With HSEsol, we obtain for SrAl<sub>2</sub>TiO<sub>6</sub> in Imm2 a theoretical electronic band gap of 3.66 eV. With r²SCAN0, we obtain for AlSbFe<sub>2</sub>O<sub>6</sub> in R3 (remark: doubtful: the step to a band edge, which was taken from another method's bands, may not hold here) a theoretical electronic band gap of 2.32 eV.